Compound, Space group, System, Method, Remark, Result, observed
Cd3Zn3SeTe5, P2/m, at 6 GPa, r²SCAN, -, mean atomic volume 23.1 A^3/atom, -
MgCoAgIn, P-42m, on the lattice of MgIrAgIn, GGA-PBEsol, doubtful, net spin moment 0.02 μB/atom, -
Y3ScO6, R3, +1.6% uniaxial strain along [0001], r²SCAN, -, electron effective mass 1.71 m_e, -
GeSiO4, P-421m, under biaxial strain of +0.8% in the (100) plane, GGA-PBEsol, -, ε(0) 12.6, -
Ba2SrTa2O8, R-3m, in the Ba2SrV2O8 lattice, SOGGA, -, electron effective mass 0.42 m_e, -
CdZn3GeO6, R3m, -, HSE06, -, computed energy gap 1.29 eV, -
Mn2AlB2 MAB phase, Cmmm, +2.4% biaxial strain in the (001) plane, PBEsol+DMFT, -, largest persistent d-electron local moment in the paramagnet 0.532 μ_B; maximum equal-time d-shell moment 1.901 μ_B; quasi-particle mass in units of the bare band mass 1.678, -
CaMgNiGa2, P4/mmm, external pressure of 6 GPa, LDA, -, mean atomic volume 17.6 A^3/atom, -
UCo2, Fd-3m, -, LDA, -, net spin moment 0.16 μB/atom, -
ZrTi3Te8, R-3m, -, r2SCAN+D3(BJ), -, elastic stiffness constant C44 5.95 GPa; Poisson's ratio (Voigt–Reuss–Hill average) 0.281, -
Ir5Ni, Cmmm, -, PBEsol+DMFT, -, largest persistent d-electron local moment in the paramagnet 0.184 μ_B; maximum equal-time d-shell moment 1.075 μ_B; quasi-particle mass in units of the bare band mass 1.127, -
VReFe4, F-43m, -, WC, -, net spin moment 0.87 μB/atom, -
Bi (bismuth), Pnma, -, GGA-PBEsol, -, largest Bi–ligand distance in the first coordination shell 3.236 Å, -
Sr3NiO4, Pm-3m, in the Sr3PbO4 lattice, PBEsol+SOC, -, maximum local spin moment 1.458 μ_B; maximum absolute site-resolved orbital moment m_orb 0.291 μ_B, -
C3H5N9, P-1, -, GAM, -, electron effective mass 2.47 m_e, -
Mn4Pt5, I4/mmm, -, PET-OMat-S (machine-learned potential), -, K0 144 GPa, -
UO3 (uranium trioxide), P6/mmm, -, HSE06, -, computed energy gap 1.76 eV, UO3 (phase not stated): band gap 2.3 eV
ReFeCoGe, F-43m, -, HSE06, -, net spin moment 1.00 μB/atom, -
TiMnFe4, F-43m, -, PBEsol+DMFT, -, largest persistent d-electron local moment in the paramagnet 3.562 μ_B; maximum equal-time d-shell moment 3.721 μ_B, -
NiPtO4, P-3m1, under uniaxial strain of -1% in the [0001] direction, rVV10, doubtful: the gap is so narrow that the bands may be inverted, directionally averaged hole effective mass (harmonic mean) 2.269 m_e, -
MnCoPd2Pt8, I4mm, -, GGA-PBEsol, -, density of states N(E) averaged over approximately EF ± 0.4 eV 1.333 states/eV per atom; spin polarisation of the electronic states near the Fermi level 0.43 %; maximum local spin moment 3.338 μ_B, -
TaRhNi4, F-43m, +1% biaxial strain in the (111) plane, optB88-vdW, -, density of states N(E) averaged over approximately EF ± 0.2 eV 1.121 states/eV per atom, -
Lu3AlO6, Cmc21, under biaxial strain of +1.2% in the (100) plane, GGA-PBEsol, -, strain energy Es 3.307 meV atom⁻¹; mean in-plane normal stress in the tension-positive convention 3.906 GPa, -
MnNbZn6, P4/mmm, -, GGA-PBEsol, without LO-TO splitting, maximum zone-center phonon frequency (no LO-TO splitting) 254 cm^-1, -
MgHgSn2Sb4, I-4, -, HSE06, -, mean atomic volume 34.7 A^3/atom, -
K8AgAuBr6, Immm, -, r²SCAN, -, electron effective mass 0.60 m_e, -
MnNi2Li, Fm-3m, in the MnPd2Li lattice, GGA-PBEsol, -, average nearest-neighbor distance ⟨dNN⟩ 2.603 Å; mean bond length between the Ni site and its 8 nearest neighbours 2.603 Å, -
C5FeSe5, C2/c, -, rVV10, -, mean atomic volume 24.3 A^3/atom, -
BaSrZn2Cl8, I-4, -, GGA-PBEsol, -, onset of the high-absorption region (α ≥ 10/μm) 5.040 eV; R(589 nm) 10.10 %; index of refraction n for 589 nm light 1.932; extinction coefficient at 589 nm 0.000; index of refraction n for 193 nm light 2.377; extinction coefficient at 193 nm 0.426, -
MgRuCo2C, P4/mmm, under biaxial strain of +3% in the (001) plane, optPBE-vdW, -, "density of states N(E) averaged over approximately EF ± 0.2 eV 0.968 states/eV per atom; spin polarisation of the electronic states near the Fermi level -64.41 %; maximum local spin moment 0.923 μ_B; magnetocrystalline anisotropy energy (positive for an easy axis) -0.057 meV atom⁻¹; volumetric magnetocrystalline anisotropy Kmc (positive for easy axis, negative for easy plane) -0.770 MJ/m³; orbital part of the moment on the most strongly magnetic element 0.024 μ_B", -
La3Co2Sn7, Cmmm, -, WC, -, computed energy gap 0.00 eV, -
MgZr4N5, I4/m, -, LDA, doubtful: it includes the strain energy of another functional's geometry, formation enthalpy -2.25 eV per atom, -